We ran MEAM (force field) on hcp copper [P6₃/mmc] (remark: without LO-TO splitting) and found that its highest optical phonon frequency at Γ is 219 cm⁻¹.